K2PbI4 in C2/m was studied in r2SCAN+rVV10 (remark: doubtful: it includes the strain energy of another functional's geometry), where its energy of formation equals -1.48 eV/atom. Within RPA@r2SCAN, LiNO2 in Imm2 is found to have an energy of formation of -0.92 eV/atom. Experimentally, LiNO2 (phase not stated) has a formation enthalpy of -372.4 kJ/mol (298 K). MgCd2ZnTe4 in Pmm2 was studied in HSE06, where its energy of formation equals -0.71 eV/atom. Within PET-OMAD-S (machine-learned potential), CuGePS in R3m is found to have an energy of formation of -0.26 eV/atom.